First-principles data

- Ga$_3$Zr$_3$Hf$_2$Li (space group P6$_3$/mcm): DFT-r2SCAN formation enthalpy -0.44 eV atom⁻¹
- BaZnBF$_7$ (space group P2$_1$): r2SCAN+rVV10 average volume per atom 12.6 Å3/atom